| compound | space group | system | theory | remark | result |
|---|---|---|---|---|---|
| In3GaO6 | R-3 | F on O's site, site 18f at 0.02 0.2 0.4 | HSE06 hybrid DFT | - | transition level ε(+1/0) measured from the VBM 2.97 eV; transition level ε(+1/0) measured down from the CBM 0.02 eV |
| HgCd2S3 | Cc | S on Hg's site | DD-RSH-CAM | further charges may be stable | transition level ε(+2/+1) measured from the VBM 0.34 eV; transition level ε(+2/+1) measured down from the CBM 1.59 eV; transition level ε(+1/0) measured from the VBM 1.08 eV; transition level ε(+1/0) measured down from the CBM 0.85 eV |
| monoclinic Ca₃Al₂P₄ | C2/c | Al-on-P antisite defect, frac. coords [0.11, 0.33, 0.48], Wyckoff symbol 8f | r2SCAN with HSE06 band edges | further charges may be stable | transition level ε(0/-1) measured from the VBM 0.98 eV; transition level ε(0/-1) measured down from the CBM 0.95 eV; transition level ε(-1/-2) measured from the VBM 1.54 eV; transition level ε(-1/-2) measured down from the CBM 0.38 eV |
| sphalerite ZnTe | - | Ta interstitial | r2SCAN+rVV10 with HSE06 band edges | - | transition level ε(+2/+1) measured from the VBM 1.25 eV; transition level ε(+2/+1) measured down from the CBM 1.07 eV; transition level ε(+1/0) measured from the VBM 1.75 eV; transition level ε(+1/0) measured down from the CBM 0.57 eV; transition level ε(0/-1) measured from the VBM 2.22 eV; transition level ε(0/-1) measured down from the CBM 0.10 eV |